Computed values

- tetragonal CsRbGeBr2Cl2 (space group I4mm): LDA (remark: doubtful: the cell and its end members may not have kept one structure) energy of mixing from CsRbGeBr4 and CsRbGeCl4 in the I4mm structure 29.85 meV/atom